Q: What does r²SCAN+rVV10 give for a neutral N atom on C's site in H-covered diamond(111) (lateral cell size 0.88 nm²) (remark: this method missed its lab check; a carrier lies partly on the slab's underside; a state is metallic, and so sensitive to the k-mesh; may include the trapping of the dopant's carrier)?
A: The segregation energy from the eighth atomic layer to the top atomic layer (negative if favourable) is -0.54 eV, the segregation energy from the eighth atomic layer to the fourth atomic layer (negative if favourable) is -0.04 eV and the segregation energy from the eighth atomic layer to the top atomic layer, with that site's H gone to the gas as ½ H2 (negative if favourable) is -2.82 eV.